DFT results

one Cd atom on free-standing monolayer 1T-HfS2 with one S vacancy in the upper face, at the transition state for passing through by r2SCAN+rVV10 (remark: the spin state depends on the k-mesh) => atomic moment of cadmium by Hirshfeld analysis 0.00 μ_B, N↑ − N↓ 0.0 μ_B